NbIrPb [F-43m]
functional: PET-OMAD, Reuss's bound at 300 K (on a structure that the potential relaxed and DFT didn't)
Reuss bulk modulus at 300 K by a learned potential: 164 GPa

Ti2WGe2 [P4/mbm]
functional: a learned potential, Reuss's bound at 300 K, on a structure that the potential relaxed and DFT didn't
Reuss bulk modulus at 300 K by a learned potential: 160.5 GPa

Y2S3 [R-3c]
functional: PET-OMat, Reuss's bound at 300 K (on a structure that the potential relaxed and DFT didn't)
Reuss bulk modulus at 300 K by a learned potential: 68 GPa

Nd2Ni3As4 [P-4m2, #115]
functional: a learned potential, Reuss's bound at 300 K, on a structure that the potential relaxed and DFT didn't
Reuss bulk modulus at 300 K by a learned potential: 111.2 GPa